First-principles data

We ran r2SCAN+U+rVV10 on Mo2CsBr7 in I41/amd and found that its ΔE_f is -1.09 eV per atom.
We ran r²SCAN on Nb2Si in I4/mcm and found that its mass per unit volume is 7.27 g/cm³, its cohesive energy is 6.47 eV per atom and its DOS at E_F is 0.596 per eV per atom.
We ran r²SCAN on Nb2SnO7 in C2/c and found that its mass per unit volume is 5.72 g/cm³, its decomposition energy (negative if stable) is 4 meV per atom and its cohesive energy is 6.18 eV per atom.
When Mn2SiO4 (tephroite, Pnma) is measured, the formation enthalpy is -1728 kJ/mol (298 K). When Mn2SiO4 in R-3 is calculated with r²SCAN, the ΔE_f is -2.42 eV per atom.
When Zn4CuY in P-6m2 is calculated with r²SCAN, the ΔE_f is -0.35 eV per atom.
We ran LAK on AlBe2P5 in I-4 and found that its mass per unit volume is 2.41 g/cm³ and its decomposition energy (negative if stable) is 88 meV per atom.
When BeCu2 in Fd-3m is calculated with r²SCAN, the V/N is 10.3 Å3/atom.
When Hf2PdO6 in P321 is calculated with PET-MAD, harmonic, on a structure that the potential relaxed and DFT didn't, the wavenumber of the lowest-lying q = 0 optical phonon computed with an ML potential (negative for an unstable mode) is 84 1/cm, the MLIP highest zone-center phonon frequency without the non-analytical correction is 747 1/cm, the lowest phonon frequency at cell-doubling wavevectors from a machine-learning potential (negative if imaginary) is 58 1/cm, the frequency of the most unstable phonon mode with a machine-learned interatomic potential (negative, or 0 if all modes are stable) is 0 1/cm, the maximum phonon frequency (machine-learning potential) is 769 1/cm and the first moment of the normalised phonon DOS from a machine-learned potential is 367 1/cm.
When TaSc2CuN4 in Pbcn is calculated with r²SCAN, the ΔE_f is -1.48 eV per atom.
We ran r2SCAN+rVV10 on ZnCO3·5H2O in P-1 and found that its V/N is 7.7 Å3/atom.
When Ba2AsI in R-3m is calculated with AFQMC on cohesion (against r2SCAN), the AFQMC correction to the cohesive energy is -0.06 eV per atom.
When Zr2PNO5F6 in I41md is calculated with r²SCAN, the ΔE_f is -2.86 eV per atom.
We ran HSE06 on AlInNi2O5 in C2/m and found that its calculated energy band gap is 2.78 eV.
When InSe (rhombohedral, R3m) is measured, the density is 5.59 g/cm³. When monoclinic InSe in C2/m is calculated with r2SCAN+rVV10, the mass per unit volume is 6.04 g/cm³, the decomposition energy (negative if stable) is 14 meV per atom and the cohesive energy is 3.31 eV per atom.
When Sc2S3 in Fddd is calculated with diffusion Monte Carlo on cohesion (with LDA's fixed nodes, against r2SCAN), the DMC correction to E_coh is -0.20 eV per atom.
When As2Te2Se in R-3m is calculated with the RPA on formation and cohesion (on r2SCAN's orbitals), the cohesive energy in the random-phase approximation is 2.53 eV per atom and the RPA-calculated E_form is -0.04 eV per atom.
When Mg2Fe2Se5 in Pmmn is calculated with r2SCAN+rVV10, the V/N is 22.4 Å3/atom.
We ran r2SCAN+U+rVV10 on V2HfO5 in Cmcm and found that its ΔE_f is -2.98 eV per atom.
We ran r2SCANh on ScFe3O6 in C2/c and found that its ΔE_f is -2.29 eV per atom.
When MoZr2GaN5 in P1 is calculated with r²SCAN, the mass per unit volume is 6.29 g/cm³, the decomposition energy (negative if stable) is 57 meV per atom and the cohesive energy is 6.04 eV per atom.
When the (10-10) surface of TiNb4Te8 in P63/mmc is calculated with r²SCAN, the electron work function is 4.72 eV.
We ran r²SCAN on InCr2Ti in P4/nmm and found that its mass per unit volume is 6.67 g/cm³, its decomposition energy (negative if stable) is 135 meV per atom, its cohesive energy is 3.51 eV per atom and its DOS at E_F is 0.38 per eV per atom.
When Co2HfAl in Fm-3m is calculated with r²SCAN, the K_0 is 162 GPa.
We ran r2SCAN+rVV10 on the (101) surface of BiSbCl8 in Pnma and found that its E_surf is 0.09 J m-2.
When FeSrC in P21/c is calculated with r²SCAN, the net magnetization is 0.00 μ_B/atom.
We ran r²SCAN on the (10-12) surface of NaNdF4 in P3 (another cut) and found that its E_surf is 0.79 J m-2.
When LiFeSO4F (triclinic, P-1) is measured, the density is 3.23 g/cm³. When triplite-type LiFeSO4F is calculated with r2SCAN+U, the mass per unit volume is 3.32 g/cm³ and the decomposition energy (negative if stable) is 9 meV per atom.
We ran r²SCAN on GaCo4Mn2 in P63/mmc and found that its mass per unit volume is 8.13 g/cm³, its decomposition energy (negative if stable) is 116 meV per atom, its cohesive energy is 4.11 eV per atom and its DOS at E_F is 0.38 per eV per atom.
When Cu2SnO5 in C2/c is calculated with r²SCAN, the ΔE_f is -0.99 eV per atom.
We ran the RPA on a reaction (on r2SCAN's orbitals) on Zn2Y7H10 in I4/mmm (reaction: release_H2) and found that its ΔE_RPA for H2 evolution is 2.29 eV per molecule.
We ran r²SCAN on Sn3Nb5 in I4/mcm and found that its V/N is 19.3 Å3/atom.
We ran r2SCAN+rVV10 on Cu2TlSe2 in P-3m1 and found that its mass per unit volume is 7.62 g/cm³, its decomposition energy (negative if stable) is 34 meV per atom, its cohesive energy is 3.47 eV per atom and its DOS at E_F is 0.51 per eV per atom.